Computed values

| Formula | Case | Method | Remark | O 1s core-level shift (CLS) from the mean O binding energy in the pristine film [eV] |
|---|---|---|---|---|
| underdense amorphous InGaZnO₄ of density 5.53 g/cm³ | O atom (neighbours Zn at 1.98 Å (which has 4 O), In at 2.06 Å (5 O), In at 2.07 Å (5 O), In at 2.48 Å (6 O); 2.63 Å from the defect) at an O vacancy holding one H (charge +1; as H on metal; the missing O was bonded to 3 In and 1 Ga; nearest metals Ga at 1.9 Å, In at 2.2 Å, In at 2.4 Å, In at 2.6 Å and Zn at 3.3 Å) | r2SCAN ΔSCF | not checked against measurements; a learned potential made the glass; includes a lasting rearrangement of the glass; without the cell's charged background, about 0.2 eV higher per unit of positive charge | -0.06 |